Calculated properties

Compound	Symmetry	Case	Functional	Remark	Result
scheelite-type BaMoO4	#88	-	r²SCAN	-	dE_g/dT at 300 K -1.50 meV/K; zero-point renormalization of the band gap -684 meV; vibrational correction to the energy gap at 300 K including zero-point motion -971 meV; change in band gap from 0 to 300 K -287 meV; ⟨ε∞⟩ 3.40
CaGeSe2	Pm	holes	r2SCAN + SOC	The undoped crystal's own electrons and holes change the coefficient by 10 μV/K or more up to 10¹⁸ per cm³ at 900 K, and the second set's often at heavier doping and lower temperature too. Those values hang on the gap, and on giving electrons and holes the same relaxation time. r2SCAN usually makes a gap too narrow. HSE06 gives these bands a gap of 1.05 eV	(PF/τ)_max (300 K, abs(S) ≥ 100 μV/K) 8.6 ×10¹⁰ W/(m K² s); (PF/τ)_max (600 K, abs(S) ≥ 100 μV/K) 27 ×10¹⁰ W/(m K² s)
Ge2Nb2Ru3	#160	-	HSE06 + SOC	-	undoped electrical conductivity over relaxation time at 600 K 0.011 ×10¹⁸ per Ω m s; undoped electrical conductivity over relaxation time at 900 K 0.19 ×10¹⁸ per Ω m s
BiGeTe3	#162	-	r2SCAN+rVV10	-	vibrational free energy at 50 K 18 meV atom⁻¹; vibrational free energy at 100 K 9 meV atom⁻¹; vibrational free energy at 200 K -22 meV atom⁻¹; vibrational free energy at 298 K -65 meV atom⁻¹; vibrational free energy at 600 K -241 meV atom⁻¹; vibrational free energy at 1000 K -534 meV atom⁻¹